Simulation summary

- Ir [Fm-3m], Pd on Ir's site at the 1/2⟨110⟩ edge dislocation, Burgers vector 1/2⟨110⟩, line along ⟨112⟩, glide plane (111), one defect per 9.4 Å of line: DFT (PBEsol) shortest interatomic distance to Pd in the bulk crystal 2.73 Å, Lowdin charge of Pd, bulk 0.24 e
- 2H-WSe2 (P63/mmc) substitutionally doped with phosphorus to 6.7×10²⁰ cm⁻³ (2.08% of the selenium sites), bulk layered structure, periodically repeated neutral impurities, r2SCAN+rVV10 lattice of the pure host, spin-orbit coupling not included: TASK on r²SCAN+rVV10 geometries (remark: not checked against measurements) change in energy with doping of the lowest level arising from valence band edge splitting -0.589 eV, weight of the lowest split VBM level in the spectral function 11 %, shift of the second-lowest VBM sublevel (doped − undoped) 0.132 eV, share of the valence-band-edge spectral weight in the second-lowest split level 89 %
- theta-alumina, fluorine replacing oxygen (FO), O site in a shell of 3 Al, mean radius 1.79 Å, charge states 0 and -1 with net moments of 1 μB and 0 μB respectively, the -1 state being metastable: r2SCAN meta-GGA (remark: one charge is never the lowest (negative U); such barriers missed their lab check, and real ones can be far lower) classical electron capture barrier at charge 0 from the configuration coordinate diagram 0.25 eV, non-radiative electron-capture barrier by Marcus theory, starting from charge state 0 0.23 eV, classical activation energy for hole capture at charge -1, from the CC diagram 1.92 eV, ΔE_b for h⁺ capture (Marcus), initial charge state -1 1.94 eV
- hydroxylated (101) face of α-cristobalite SiO2 with 4.9 OH nm⁻² present as single silanols, band of the antisymmetric Ir-C stretch of CH bonded to two C and Ir (mixed with the skeletal bend at CH bonded to two C and Ir; one mode per cell) at the reacting site after the step O-H* + Ir(MeCp)(chd) → O-Ir(chd)* + MeCpH (chd = 1,3-cyclohexadiene), 1.6 nm² surface cell: r²SCAN+rVV10 (remark: such values missed their lab check in r2SCAN+rVV10; the product may have lower forms) vibrational frequency in the harmonic approximation 470 1/cm, vibrational wavenumber in the harmonic approximation with hydrogen exchanged for deuterium 440 1/cm
- HfO2 [Pca21], interstitial O next to interstitial O, charge -1, spin 1/2, about C1 symmetry, nucleus: Hf with 8 O at 2.03 to 2.29 Å, 4.29 Å from the atom with the most spin: DD-PBE0 on HSE06 geometries (remark: this charge is never the stable one; the electron may be partly the host's own) local spin population from Voronoi analysis 0.017 electrons
- NbC (niobium carbide) [#225], Ca solute, chemical potentials bounded by the elemental phases or spontaneous vacancy formation, competing compounds not considered: r2SCAN meta-GGA (remark: this method missed its lab check; this route is in doubt) equilibrium activation energy for diffusion by the Nb vacancy mechanism, relative to its most stable site (Nb-rich limit) 8.07 eV, equilibrium E_a for Nb-vacancy-assisted diffusion from the ground-state site, C-rich 8.00 eV
- fcc Cu symmetric tilt Σ5 (210)/[001] GB with Pt solute, solute coverage of one atom per 0.86 nm²: DFT (PBEsol) (remark: only its sign in r2SCAN was checked against measurements) solute-induced change in the work of separation per solute atom in the Rice-Wang model, lowest-energy site on either fracture surface (negative = embrittling) 0.23 eV
- oxygen vacancy with incorporated nitrogen near the interface between amorphous Al2O3 and the amorphous InGaZnO4 beneath it, depth in a-InGaZnO4 = 1.6 Å, relative to interface 2: HSE06 hybrid DFT (remark: one site in one model; includes a wider rearrangement of the stack; a lower structure may be missing; an unsure charge correction; not checked against measurements) E_bind of N (isolated-atom reference, positive = stable against loss of the atom), E_F at the amorphous InGaZnO4 VBM 9.02 eV, E_bind of N (isolated-atom reference, positive = stable against loss of the atom), E_F at mid-gap of amorphous InGaZnO4 5.09 eV
- non-crystalline In-Zn oxide of metal composition In:Zn = 1:2, O atom (bonded to 4 Zn at 1.90 to 1.98 Å), defect-free quenched configuration #5: r2SCAN meta-GGA (remark: such values missed their lab check; a learned potential made the glass) ¹⁷O NMR quadrupolar coupling parameter C_Q 1.93 MHz, electric field gradient asymmetry parameter 0.83
- rock salt GaN with Li on 12.5% of the cation sites and Si on 25% of the cation sites, stress-free, one quasi-random Ga30Si12Li6N48 cell: DFT (PBEsol) (remark: not checked against measurements) unit-cell edge length a 4.162 Å
- non-crystalline In-Ga oxide of metal composition In:Ga = 1:1, In atom (bonded to 4 O; to 5 O without the defect; 3.68 Å from the defect) at an O vacancy (charge +2; the missing O was bonded to 1 In and 2 Ga; nearest metals In at 2.4 Å, Ga at 2.9 Å, In at 3.3 Å, Ga at 3.4 Å and Ga at 3.5 Å): LAK on r²SCAN geometries (remark: such values missed their lab check, which had only other elements; a learned potential made the glass; includes a lasting rearrangement of the glass; the sign means little, as η is near 1) quadrupole coupling constant C_Q of ¹¹⁵In 254 MHz
- F-substituted rutile GeO2 (P42/mnm) ([F] = 2.2×10²¹ cm⁻³, 3.12% of O sites), neutral dopants on a regular lattice, r2SCAN cell of the dopant-free crystal: r2SCAN meta-GGA (remark: not checked against measurements) change in the Fermi level's height above the CBM on including SOC (rigid bands of the undoped host filled with as many electrons) 0.000 eV
- zinc-blende Si0.5Ge0.5, carbon–hydrogen complex (C_Si–H_i), an ordered alloy, charge 0, C3v symmetry, local vibrational mode: the 4th highest of 4: r2SCAN meta-GGA deuterium isotopic shift Δν in the harmonic approximation (D substituted for the defect H) -15.0 1/cm, harmonic H/D frequency ratio with the defect's H replaced by D 1.032, harmonic isotopic shift Δν relative to ¹²C on ¹³C labeling of the defect's C atom -14.9 1/cm
- bare monoclinic-phase ZrO2 (-111) substrate, W atom (in Cl5W; bonded to 5 Cl, and to O of the surface) of reacted WCl6 (split into Cl5W (on O and Zr) and Cl (on Zr)), coverage = 0.75/nm2: PBEsol ΔSCF on r²SCAN+rVV10 geometries (remark: not checked against measurements; other products may be lower; less sure, as electrons probably drifted into a level that the hole pulls down; less sure for a transition metal in a compound) ΔBE(W 4f7/2) vs. gas-phase WCl6 (reference W bonded to 6 Cl) -1.89 eV
- elementary step NH3(ads) + I(ads) → NH2(ads) + HI(ads) on η2-CuAl(001) (Al/Cu termination, axes b < c < a): optB88-vdW//rev-vdW-DF2 (remark: not checked against measurements) ΔE_rxn (species adsorbed separately) 1.34 eV
- near-interface O vacancy with 2 N substituted for 2 O beside it, for amorphous HfO2 on amorphous In2O3, depth in a-HfO2 = 5.4 Å, relative to interface 1: HSE06 hybrid DFT (remark: one site in one model; shallow levels aren't counted; involves a charge at which two N have bonded as N2 or its anion; the defect moves or rebonds away from this site) stable charge q between the valence and conduction band edges of a-In2O3 6 e
- SnS2-supported ZrSSe layer (S-Zr-Se upward) in AbC AcB registry, stacking sequence read from the bottom up, capital letters denote anions, lattice-matched by strain: rev-vdW-DF2 (remark: not checked against measurements) VBM relative to the vacuum level above -5.969 eV, vacuum-aligned CBM (top-side vacuum reference) -5.558 eV
- P_ad on the (110) face of Mo, P coverage 1.8 atoms/nm², lowest-energy site: rev-vdW-DF2 Δr_max (host atoms) 0.10 Å, elastic strain energy stored in the host lattice 0.16 eV
- BN [F-43m], Si on B's site next to a vacancy of N, charge +1, spin 1/2, about Cs symmetry, nucleus: B with 4 N at 1.56 to 1.57 Å, 2.49 Å from the atom with the most spin, mean of 2 alike: r²SCAN on HSE06 geometries ¹¹B nuclear quadrupole coupling eQV_zz/h 0.24 MHz, local spin population from Voronoi analysis 0.011 electrons
- interstitial H in amorphous In2O3 (in cells of 150 atoms), simulation cell of 150 atoms, sample ID 3, Fermi level at the conduction band bottom, energies vs. ½H2: HSE06 hybrid DFT (remark: a learned potential made the glass; not checked against measurements) minimum formation energy among the sites for charge +1 -1.66 eV, ΔE_f(q = -1) at the lowest-energy site, with q = -1 limited to the hydride 1.49 eV
- reaction Al(C2H5)3* → Al(C2H5)2* + C2H5* on Al-terminated γ-TiAl(110) precovered with 17.5 F per nm², supercell area of 1.37 nm²: optB88-vdW//rev-vdW-DF2 (remark: the same calculation in rev-vdW-DF2 missed its lab check on clean surfaces' barriers; the layer has a lower arrangement that the search missed; the barrier may be too high, as the path starts above the reactants' lowest state; the surface itself rearranges; the search may have missed a lower arrangement of the layer; may include a further rebuilding of the surface; any barrier to entering the layer is left out) E_a,app (from the gas-phase reactant) -0.58 eV
- bilayer of GaSe-type GaInS2 (S-In-Ga-S from the bottom) on GaSe-type GaInS2 (S-Ga-In-S from the bottom) sliding from AbbA BccB to AbbA CaaC stacking, site letters run upward through the stack, cations lowercase and anions uppercase: DFT-LDA (remark: not checked against measurements) C11 (2D, monolayer) 76.4 N/m, C12 (2D, monolayer) 20.7 N/m
- intermediate of the gas-phase protolysis Co(EtCp)2 + HCl → Co(EtCp)Cl + EtCpH, doublet, whose only reacting bonds are the old Co-C and the new H-C; EtCpH: 1-ethylcyclopentadiene: PBE0-D3(BJ)//ωB97X-D3(BJ) (remark: not checked against measurements) 298 K enthalpy referenced to the isolated reactants 62.5 kJ/mol
- NbN (niobium nitride) [#225], (110)[1-10] shear at a constant hydrostatic pressure of 4 GPa, other stress components relaxed, stress and strain relative to the hydrostatic state: r2SCAN meta-GGA (remark: in r2SCAN the structure is unstable, or nearly so, even before it's strained) d(Nb–N) of the most stretched bond at shear strain γ = 0% 2.197 Å, d(Nb–N) of the most stretched bond at shear strain γ = 1.4% 2.213 Å, d(Nb–N) of the most stretched bond at shear strain γ = 3.5% 2.238 Å, d(Nb–N) of the most stretched bond at shear strain γ = 7% 2.285 Å, d(Nb–N) of the most stretched bond at shear strain γ = 10.5% 2.338 Å, d(Nb–N) of the most stretched bond at shear strain γ = 14% 2.396 Å
- interstitial Sb in amorphous SiBCN containing 8% H, charge state 0, averaged over the lowest-energy site in each cell: PBEsol on r²SCAN geometries (remark: not checked against measurements; the glass is a bond-switching model; the guest binds to a flaw of the glass in some cells; the glass settled further in some cells; an electronic state is unsure) incorporation energy with respect to bulk Sb 1.51 eV, solution energy relative to a free Sb atom -1.59 eV
- interstitially incorporated O2 molecule in amorphous indium-gallium oxide (In:Ga molar ratio of 3:1), E_F at the CBM, relative to O2 gas: HSE06 (relaxed in HSE06) (remark: a learned potential made the glass; not checked against measurements, and a related check on crystals missed; without dispersion) site-to-site standard deviation of the formation energy E_f in the 0 charge state (sites beside voids) 0.23 eV, site-to-site standard deviation of the formation energy E_f in the -1 charge state (sites beside voids) 0.30 eV, site-to-site standard deviation of the formation energy E_f in the -2 charge state (sites beside voids) 0.24 eV
- AlAs (F-43m) with Te on 6.25% of the As sites (1.4×10²¹ cm⁻³), periodic array of neutral dopants, at the undoped r2SCAN lattice, no spin-orbit coupling: r2SCAN meta-GGA (remark: not checked against measurements) band velocity at E_F normalised to the undoped value after correction for band folding by the dopant array 1.01, band-unfolding weight on the Fermi surface 97 %, projection of the band onto Te atoms at the Fermi surface 4.8 %, projection of the pristine host band onto the atom the dopant replaces, at the Fermi surface 2.2 %
- Si(100)-(2×1), with one F on each dimer atom, etch step (*Si)2(*SiF)SiF + ClF(g) → (*Si)2SiF2 + *SiClF (ClF breaking the Si-Si dimer bond), 1.18 nm² cell: r²SCAN+rVV10 (remark: its k-points omit Γ, so the gap may be too wide) highest occupied level of the slab relative to the vacuum level before reaction -6.77 eV, lowest unoccupied level of the slab relative to the vacuum level before reaction -5.34 eV
- amorphous Ga-Zn oxide (Ga:Zn = 2:1), O atom (bonded to 1 Ga and 2 Zn; 3.02 Å from the defect) at an O vacancy (charge +2; the missing O was bonded to 3 Ga and 1 Zn; nearest metals Ga at 2.4 Å, Ga at 2.4 Å, Ga at 2.5 Å, Zn at 2.7 Å and Zn at 3.0 Å): LAK on r²SCAN geometries (remark: such values missed their lab check; a learned potential made the glass; includes a lasting rearrangement of the glass) ¹⁷O NMR quadrupolar coupling parameter C_Q 5.15 MHz
- wurtzite-type GaN with calcium substituted on 8.33% and tin on 8.33% of the cation sites, zero stress, one Ga40Ca4Sn4N48 special quasirandom structure (SQS): HSE06 on r²SCAN+rVV10 geometries (remark: this method missed its lab check) computed bandgap (counting any defect levels) 2.4 eV
- H-decorated V_N near the interface between Al2O3 and GaN(0001), at a depth of 0.9 Å in GaN, measured from interface 2 between its N face (000-1) and Al2O3: HSE06 hybrid DFT (remark: one site in one model; the passivant doesn't stay bonded at the defect) total spin magnetisation in charge state +4 0.00 μB, shortest bond length of the H atom, to N, charge state +4 1.024 Å, partial charge of the hydrogen atom from intrinsic atomic orbitals, charge state +4 0.30 e
- diffusion of the pair of substitutional B and a vacancy on Si sites along the (211) twin boundary in C11b MoSi2: RPBE (remark: not checked against measurements) defect formation energy at the boundary minus that of the same defect in bulk MoSi2 -1.76 eV